Computed values

- c-In2O3, In-site Ir, charge 0, on the In site with 6 O at 2.18 Å, atom: In with 6 O at 2.14 to 2.22 Å, 3.3 Å from the defect: HSE06 ΔSCF on r2SCAN geometries (remark: such values missed their lab check, which had only other elements) In 3d core-level shift relative to the same site in the perfect crystal -0.11 eV, In 3d core-level binding energy shift relative to the average over In sites in the perfect crystal -0.10 eV
- amorphous In-Ga-Zn oxide (In:Ga:Zn = 1:1:4), metal with a share of the trapped electrons at an O vacancy holding one H (charge -1; with two electrons trapped on metals): r2SCAN ΔSCF (remark: not checked against measurements; a learned potential made the glass; without the cell's charged background, about 0.2 eV higher per unit of positive charge; most sites may ionize in a larger cell; some sites include a lasting rearrangement of the glass; most sites are probably less stable than at charge +1) mean In 3d core-level binding-energy shift over 8 In sites (relative to the In mean in the defect-free film) -0.48 eV, minimum In 3d core-level binding-energy shift over 8 In sites (relative to the In mean in the defect-free film) -0.98 eV, In 3d core-level binding energy shift relative to the In average in the defect-free film (maximum over 8 sites where the atom is In) -0.01 eV, mean Zn 2p core-level binding-energy shift over 10 Zn sites (relative to the Zn mean in the defect-free film) 0.00 eV, minimum Zn 2p core-level binding-energy shift over 10 Zn sites (relative to the Zn mean in the defect-free film) -0.28 eV, Zn 2p core-level binding energy shift relative to the Zn average in the defect-free film (maximum over 10 sites where the atom is Zn) 0.37 eV
- amorphous InGaZnO4 (cooled at 3 K/ps), In atom (neighbours O at 2.04, 2.11, 2.16 and 2.24 Å; H at 1.78 Å; nearest metal In at 3.09 Å; 1.78 Å from the defect) at interstitial H (charge -1; as H on metal; nearest metals In at 1.8 Å, Ga at 1.9 Å, Ga at 2.5 Å, Ga at 2.8 Å and In at 3.8 Å): HSE06 ΔSCF on r2SCAN geometries (remark: not checked against measurements; a learned potential made the glass; usually not the lowest form at this charge; includes a lasting rearrangement of the glass; without the cell's charged background, about 0.2 eV higher per unit of positive charge) XPS chemical shift ΔEb of the In 3d level relative to its mean in the defect-free film -0.11 eV
- amorphous indium-zinc oxide (1:3 In:Zn), In atom (with a share of the trapped electrons; neighbours O at 2.11, 2.24, 2.26 and 2.44 Å; nearest metal Zn at 2.74 Å; 1.89 Å from the defect) at an O vacancy (charge 0; the missing O was bonded to 1 In and 3 Zn; nearest metals Zn at 1.7 Å, In at 1.9 Å, Zn at 2.1 Å, Zn at 2.4 Å and Zn at 3.2 Å): HSE06 ΔSCF on r2SCAN geometries (remark: not checked against measurements; a learned potential made the glass; it may ionize in a larger cell) XPS chemical shift ΔEb of the In 3d level relative to its mean in the defect-free film -0.60 eV
- monoclinic HfO2 (space group P2_1/c, no. 14), In-F pair (In_{Hf}–F_{O}), charge 0, on the O site with 3 Hf at 2.04 to 2.14 Å, atom: In with 6 O at 2.10 to 2.33 Å and 1 F at 2.37 Å, part of the defect: r2SCAN ΔSCF (remark: such values missed their lab check, which had only other elements) In 3d XPS chemical shift vs. In on the Hf site (q = -1) 0.45 eV, initial-state component of the In 3d XPS chemical shift, referenced to indium substituting for hafnium in the -1 charge state 0.43 eV, final-state screening term in ΔEB(In 3d) relative to In_Hf(q = -1) 0.02 eV
- In-Ga-Zn oxide (amorphous, 10:1:1 metal atomic ratio), In atom (with a share of the trapped electrons; neighbours O at 2.07, 2.17 and 2.32 Å; nearest metal Zn at 2.65 Å; 2.45 Å from the defect) at interstitial H (charge -1; as a hydroxyl; nearest metals In at 2.4 Å, In at 2.5 Å, In at 2.6 Å, In at 2.9 Å and In at 3.1 Å): LAK ΔSCF on r2SCAN geometries (remark: not checked against measurements; a learned potential made the glass; it may ionize in a larger cell; metals trap two of the electrons, and in HSE06 such forms are almost never as stable as charge +1; without the cell's charged background, about 0.2 eV higher per unit of positive charge) XPS chemical shift ΔEb of the In 3d level relative to its mean in the defect-free film -0.50 eV
- In-Ga-Zn oxide (amorphous, 2:1:1 metal atomic ratio), In atom (with a share of the trapped electrons; neighbours O at 2.04, 2.08, 2.20 and 2.22 Å; nearest metal Zn at 2.64 Å; 2.11 Å from the defect) at an O vacancy (charge 0; the missing O was bonded to 3 In and 1 Zn; nearest metals Zn at 1.7 Å, In at 2.1 Å, In at 2.1 Å, In at 2.6 Å and In at 3.5 Å): HSE06 ΔSCF on r2SCAN geometries (remark: not checked against measurements; a learned potential made the glass) XPS chemical shift ΔEb of the In 3d level relative to its mean in the defect-free film -0.26 eV
- amorphous In-Zn oxide (In:Zn = 1:1), In atom (neighbours O at 2.07, 2.09, 2.10 and 2.23 Å; H at 1.95 Å; nearest metal In at 3.11 Å; 1.95 Å from the defect) at interstitial H (charge -1; as H on metal; nearest metals In at 2.0 Å, In at 2.0 Å, Zn at 2.8 Å, In at 2.9 Å and In at 3.8 Å): HSE06 ΔSCF on r2SCAN geometries (remark: not checked against measurements; a learned potential made the glass; usually not the lowest form at this charge; without the cell's charged background, about 0.2 eV higher per unit of positive charge) XPS chemical shift ΔEb of the In 3d level relative to its mean in the defect-free film -0.07 eV
- In-Ga-Zn oxide (amorphous, 2:2:1 metal atomic ratio), In atom (with a share of the trapped electrons; neighbours O at 2.17, 2.18, 2.20 and 2.25 Å; nearest metal Ga at 2.64 Å; 2.79 Å from the defect) at interstitial H (charge -1; as a hydroxyl; nearest metals Ga at 2.7 Å, In at 2.7 Å, In at 2.8 Å, In at 2.9 Å and In at 3.1 Å): LAK ΔSCF on r2SCAN geometries (remark: not checked against measurements; a learned potential made the glass; metals trap two of the electrons, and in HSE06 such forms are almost never as stable as charge +1; without the cell's charged background, about 0.2 eV higher per unit of positive charge) XPS chemical shift ΔEb of the In 3d level relative to its mean in the defect-free film -0.54 eV
- Al2O3/In-terminated InAs(001), In atom (bonded to 2 O at 2.05 to 2.10 Å and 2 As at 2.61 to 2.62 Å; 0.7 Å into the InAs from the interface) in a stack: PBEsol ΔSCF on HSE06 geometries (remark: atoms' shifts narrowly missed their lab check; one small model of the interface) In 3d binding energy shift relative to the average inside the InAs layer 0.06 eV, In 3d XPS shift (initial-state part, referenced to the average peak position inside the InAs) -0.34 eV, final-state (relaxation) component of the In 3d chemical shift referenced to the mean peak position inside the InAs 0.40 eV
- In-Ga-Zn oxide (amorphous, 4:1:1 metal atomic ratio), In atom (neighbours O at 2.10, 2.11, 2.13, 2.16 and 2.19 Å; nearest metal Zn at 3.06 Å; 2.42 Å from the defect) at an O vacancy (charge +2; the missing O was bonded to 3 In and 1 Zn; nearest metals In at 2.4 Å, In at 2.6 Å, Zn at 2.6 Å, In at 2.7 Å and In at 3.3 Å): HSE06 ΔSCF on r2SCAN geometries (remark: not checked against measurements; a learned potential made the glass; without the cell's charged background, about 0.2 eV higher per unit of positive charge) XPS chemical shift ΔEb of the In 3d level relative to its mean in the defect-free film 0.65 eV
- In-Ga-Zn oxide (amorphous, 2:1:2 metal atomic ratio), In atom (neighbours O at 2.09, 2.11, 2.12, 2.19 and 2.24 Å; nearest metal Ga at 3.25 Å; 2.36 Å from the defect) at an O vacancy (charge +2; the missing O was bonded to 2 In, 1 Ga and 1 Zn; nearest metals Zn at 2.0 Å, Ga at 2.4 Å, In at 2.4 Å, In at 2.4 Å and Zn at 3.2 Å): HSE06 ΔSCF on r2SCAN geometries (remark: not checked against measurements; a learned potential made the glass; includes a lasting rearrangement of the glass; without the cell's charged background, about 0.2 eV higher per unit of positive charge) XPS chemical shift ΔEb of the In 3d level relative to its mean in the defect-free film 0.71 eV